First-principles data

interstitial H near Si₃N₄ on polar Al₀.₂₅Ga₀.₇₅N faces, 5.0 Å into the amorphous Si3N4 from interface 1, the metal face, (0001), of Al0.25Ga0.75N against Si3N4, bonded to 1 N at charge +1, bonded to 1 Si at charge -1 | r2SCAN (remark: one site in one model; a metastable level in HSE06; the same calculation in HSE06 missed its lab check) | E(0/-1) − EV, with EV of Al₀.₂₅Ga₀.₇₅N 1.10 eV
an isolated pair of neutral I and Bi atoms, lowest electronic state found, spin-unrestricted | scalar-relativistic r²SCAN | expectation value of the S² operator with the atoms 1.5 Å apart 2.01 | expectation value of the S² operator with the atoms 1.6 Å apart 2.01 | expectation value of the S² operator with the atoms 1.8 Å apart 2.01 | expectation value of the S² operator with the atoms 2 Å apart 2.01 | expectation value of the S² operator with the atoms 2.2 Å apart 2.01 | expectation value of the S² operator with the atoms 2.4 Å apart 2.01
adsorbed BCl₃ on clean Pnma NiSi(010), with b the shortest cell edge, not dissociated, surface concentration 0.89E14 cm-2 | rev-vdW-DF2 (remark: not checked against measurements; the thin slab distorts; the surface is metastable, as it has a lower form; at best metastable, as a reacted form is lower in r2SCAN+rVV10) | ΔE_ads (negative means binding) -1.39 eV
In-Zn-O in the amorphous phase (In:Zn at. ratio 2:1), O atom (bonded to 1 In and 3 Zn; 3.02 Å from the defect) at interstitial H (charge -1; as H on metal; nearest metals Zn at 1.6 Å, In at 2.1 Å, In at 3.1 Å, In at 3.6 Å and Zn at 3.6 Å) | HSE06 on r²SCAN geometries (remark: such values missed their lab check; a learned potential made the glass; usually not the lowest form at this charge; the sign means little, as η is near 1) | ¹⁷O quadrupolar coupling constant C_Q 2.12 MHz
wet-etch reaction in which aqueous OH⁻ breaks the Ge-Ge bond of germanium modeled as a GeH(GeH₃)(OH)-GeH₃ cluster, 3 added explicit waters, c(etchant) = 1 mol/L, along the associative path | r²SCAN-D4/SMD//B3LYP-D4 (remark: this method missed its lab check; the change with temperature is unreliable; ωB97M-V's barriers for Ge and SiGe are far above those from measured etch rates) | log10 of the per-bond transition state theory rate in s⁻¹ at 80 °C in 1 M etchant 1.3
pristine (1̄11) facet of m-ZrO₂, surface Zr atom (bonded to 6 O; 1.4 Å below the surface's top heavy atom; one of 9 alike) | PBEsol ΔSCF on r²SCAN+rVV10 geometries (remark: its lab check passed, but had no case like this; its calibration, in a metal, may not carry over; less sure for a transition metal in a compound) | binding energy Eb of the zirconium 3d5/2 level with respect to the vacuum level on a scale anchored to one measured peak 186.45 eV
H-terminated Si₀.₇₅Ge₀.₂₅(001)-(2×1) apart from the reaction site, pseudomorphically strained to Si (−1.0%), reaction Ge2H6(g) → GeH3* + GeH3* (dissociative adsorption; GeH3 goes to the Ge atom and GeH3 to the Si atom) at the two atoms of one dimer (bare Si and bare Ge), surface cell area 2.36 nm² | transition-state theory on r²SCAN+rVV10 (remark: this method missed its lab check on barriers; one random arrangement of the alloy) | log₁₀ of the first-order rate constant for reaction from the adsorbed state, in s⁻¹, at 800 °C 9.1 | log₁₀ of the first-order rate constant for reaction from the adsorbed state, in s⁻¹, at 1000 °C 9.6
α-Si₃N₄, hydrogen interstitial defect (Hᵢ) | HSE06 (remark: a lower state may be missing) | most positive stable charge state 1 e | minimum stable charge q_min -1 e
Sc-doped wurtzite AlN with Sc on 50% of cation sites, confined to alternate (0001) planes, fully relaxed Al₂₄Sc₂₄N₄₈ supercell, single-domain | r²SCAN+rVV10 (remark: functionals disagree widely) | frozen-ion piezoelectric stress coefficient e33 -0.61 C/m2 | e33^int 2.54 C/m2
C (space group Fd3̄m), pair made of arsenic on a lattice site and nitrogen on a lattice site (AsC–NC), most stable geometry for each charge state | r2SCAN | (+1/0) defect level above the top of the valence band 2.45 eV | pressure derivative of the (+1/0) level position above the valence-band maximum 0 meV/GPa | pressure coefficient of EC − ε(+1/0) 5 meV/GPa
TiSi2 (space group Fddd), off-center F on Ti's site, with a the shortest axis and c the longest | RPBE (remark: not checked against measurements) | formation energy relative to the most stable F site in the extreme Ti-rich limit, where a native defect has zero formation energy 3.35 eV | formation energy relative to the most stable F site in the extreme Si-rich limit, where a native defect has zero formation energy 0.00 eV | defect formation energy relative to the lowest-energy F site, with chemical potentials halfway between their extremes 0.83 eV
Mn–Cs pair (neutral atoms, isolated), lowest-lying state found, measured from the free-atom dissociation limit | scalar-relativistic PBE0 (remark: not checked against measurements) | E_int at R = 1.3 Å 47.72 eV | E_int at R = 1.4 Å 31.99 eV | E_int at R = 1.5 Å 21.71 eV | E_int at R = 1.6 Å 14.93 eV | E_int at R = 1.8 Å 7.562 eV | E_int at R = 2 Å 4.031 eV
inward migration of atomic hydrogen at the (110) surface of molybdenum, 1.8 hydrogen atoms nm⁻², surface to subsurface (depth ≤ 2.15 Å), most stable site in each region | r²SCAN+rVV10 on rescaled rev-vdW-DF2 geometries | energy barrier for the entire pathway, neglecting zero-point vibrational energy 1.53 eV
gas-phase dissociation Ni(EtCp)(OH)⁻ → Ni(OH)⁻ + EtCp | ωB97M-V//ωB97X-D3(BJ) (remark: not checked against measurements; the double hybrid and the other functionals disagree; a ground state's spin is unsure) | ΔE of dissociation at 0 K 3.45 eV
S–Tc pair (neutral atoms, isolated), lowest-lying state found, measured from the free-atom dissociation limit | scalar-relativistic Hartree-Fock (remark: not checked against measurements) | E_int at R = 2 Å -1.141 eV
gaseous RhCp(CO)(NCMe), NCMe: acetonitrile | ωB97M-V//PBE0-D3(BJ) | ground-state spin multiplicity 1
wurtzite AlN doped with Hf (6.25% of cation sites), charge-compensated by cation vacancies (2.08% of cation sites), (0001) film, +1% biaxial strain, one Al₄₄Hf₃N₄₈ SQS | PBEsol (remark: not checked against measurements) | longitudinal wave velocity along the c axis at constant electric displacement 9.04 km/s
Be-doped wurtzite GaN with 18.8% cation substitution and compensating N vacancies on 6.25% of N sites, no applied stress, one SQS realization with cell contents Ga₃₉Be₉N₄₅ | HSE06 (remark: not checked against measurements) | longitudinal wave velocity along the c axis at constant electric displacement 8.09 km/s
the aqueous cleavage of the Si-O bond of SiF2-O in the ring SiF2O(SiH2O)4 (a cluster model of SiO2) by water, 3 further explicit waters, in pure water, associative path | PBE0-D3(BJ)/SMD//B3LYP-D4 (remark: this method missed its lab check; the change with temperature is unreliable) | log10 of the per-bond transition state theory rate in s⁻¹ at 80 °C in pure H2O 5.1 | log10 of the per-bond transition state theory rate in s⁻¹ at 160 °C in pure H2O 4.9
cubic Y₂O₃ (space group Ia3̄), boron replacing oxygen (BO) | r²SCAN with HSE06 band edges (remark: the carriers may be the host's own; a charge may not be stable; the host's gap may be too narrow) | (−1/−2) defect level above the top of the valence band 5.21 eV | (−1/−2) defect level below the bottom of the conduction band 0.44 eV
ZnO in the flat-layer P6_3/mmc-type hexagonal structure (planarity imposed), 41.7% of cation sites occupied by Cd, no applied stress, one SQS realization with cell contents Zn₂₈Cd₂₀O₄₈ | r²SCAN+rVV10 | effective number of nearest neighbors of Zn 4.2 | average length of bonds to Zn 2.037 Å | effective number of nearest neighbors of Cd 4.7 | average length of bonds to Cd 2.228 Å | effective number of nearest neighbors of O 4.3 | average length of bonds to O 2.103 Å
In-Ga-Zn oxide (amorphous, 1:1:4 metal atomic ratio), O atom (neighbours Zn at 2.01 Å (which has 4 O), In at 2.15 Å (5 O), In at 2.16 Å (6 O), Zn at 2.18 Å (5 O)), pristine, quenched model 2 | HSE06 ΔSCF on r²SCAN geometries (remark: not checked against measurements; a learned potential made the glass) | ΔBE(O 1s) relative to the O mean in the defect-free film -0.63 eV
gaseous Mg(NH2)2, name: diamidomagnesium | ωB97M-V without VV10//ωB97X-D3(BJ) (remark: not checked against measurements) | mean static electronic polarisability 6.69 Å3
elementary step SiCl₃OH* + * → SiCl₂OH* + Cl* on tetragonal MoSi₂(112) with Si termination | r²SCAN+rVV10//rev-vdW-DF2 (remark: not checked against measurements) | reaction energy E_rxn, non-interacting separate adsorbates -1.28 eV
H/NiAl(110) with 1.1 H atoms nm⁻² adsorbed on the originally clean surface, surface unit cell of 0.92 nm² | r²SCAN+rVV10 | mean net atomic charge (Bader) before modification, surface Ni that gains 1 added H neighbours -1.81 e | average Bader charge on surface Ni atoms with 1 added H, after surface modification -1.49 e | initial mean bond distance to back-bonded Al neighbors, intact bonds, for surface Ni that takes up 1 added H 2.448 Å | average length of the unbroken Ni–Al back bonds after surface modification, for surface Ni atoms with 1 added H attached 2.475 Å
Al₃Sc (space group Pm3̄m), L12 structure, in shear on (111) along [1-10], other stresses relaxed | r2SCAN (remark: not checked against measurements) | engineering shear strain at peak shear stress 19.9 %
gas-phase protolysis ScCp3 + HI → ScCp2I + CpH | r²SCAN-D4//ωB97X-D3(BJ) (remark: the same calculation in ωB97M-V missed its lab check on transition metals' reaction enthalpies) | ΔHr(T = 298 K) -91.8 kJ mol⁻¹
In-Ga-Zn oxide (amorphous, 1:3:6 metal atomic ratio), Zn atom (bonded to 4 O at 1.86 to 2.11 Å), pristine, quenched model 1 | r²SCAN with semicore states (remark: such values missed their lab check; a learned potential made the glass) | zinc-67 quadrupolar coupling C_Q 27.8 MHz
wz-GaN:Ca,Si with 4.17% Ca and 4.17% Si as percentages of all cation sites, stress-free, Ga₄₄Ca₂Si₂N₄₈ SQS supercell, one configuration, monodomain | HSE06 (remark: the same calculation in r2SCAN+rVV10 missed its lab check) | d33 piezoelectric coefficient 2.9 pm/V | d31 piezoelectric coefficient -1.5 pm/V | d15 piezoelectric coefficient -3.3 pm/V | thin-film piezoelectric coefficient d33,f along c, substrate-clamped 2.12 pm/V
hydrogenated amorphous SiCN with 21 atomic percent hydrogen (simulated as Si₄₆N₃₂C₂₆H₂₈), reaction Si-H + H2O → Si-OH + H2 of one molecule with one Si-H bond, at one 1.49 Å bond picked for a low transition state, with the attacked Si bonded to 1 H, 1 N and 2 C, and the leaving H to 1 Si, at the transition state | r²SCAN+rVV10 (remark: the glass is a bond-switching model; other bonds change too) | net atomic charge on the attacked Si (Bader) 2.72 e | Bader charge of the leaving hydrogen -0.68 e | q_Bader(O of the molecule) -1.38 e | q_Bader(transferred H) 0.64 e
gaseous Mo(O)Et, name: ethyloxomolybdenum | B2GP-PLYP-D3(BJ)//ωB97X-D3(BJ) (remark: not checked against measurements; a ground state's spin is unsure; spin-contaminated) | EA_ad 0.93 eV | anion vertical electron detachment energy (VEDE) 0.94 eV
InGaZnO₄ quenched into the amorphous state at 3 K ps⁻¹, O atom (bonded to 1 In and 3 Zn; 2.95 Å from the defect) at an O vacancy holding two H (charge +2; as one H on metal and a hydroxyl; the missing O was bonded to 1 In, 1 Ga and 1 Zn; nearest metals In at 2.0 Å, Ga at 2.0 Å, Zn at 2.5 Å, Zn at 2.9 Å and Ga at 2.9 Å) | r2SCAN (remark: such values missed their lab check; a learned potential made the glass) | ¹⁷O quadrupolar coupling constant C_Q -2.98 MHz | EFG asymmetry parameter η 0.73